Calculated properties

formula  case  theory  remark  closest approach of the molecule's Al to any inhibitor N atom [Å]  z(Al, precursor) − z(top heavy atom, undisturbed layer) [Å]  net Bader charge of the adsorbed molecule [e]
bare Ru(0001) slab  isopropoxodimethylaluminium adsorbed on a full inhibitor layer of (dimethylamino)trimethylsilane (bound by SiMe3(NMe2) → SiC5H14N* + ½ H2; 1.9 per nm²), 1.57 nm² cell  r²SCAN+rVV10  the inhibitors move aside, over an unknown barrier  2.09  0.9  -0.03